Computed values

Formula & Space group & System & Theory & Remark & Closest separation of the Ge atom pair [Å] \\
\hline
Ga8GeAs7 & P-4m2 & far pair & DFT-PBEsol & - & 5.688 \\
Al5GeH18 & C2 & far pair & DFT-PBEsol & - & 5.323 \\
GeAs₅Te₉ & P1 & closely spaced impurity pair & rVV10 & - & 3.880 \\
B₉GeAl₂Sb₁₂ & Cm & closely spaced impurity pair & DFT-PBEsol & doubtful: the cells may differ in a second way, such as a distortion that only some of them made, so their differences needn't come from the stated change & 4.620 \\
Ga₁₅Ge₂As₁₀Sb₃ & P1 & two solute atoms far from each other & DFT (LDA) & - & 6.795 \\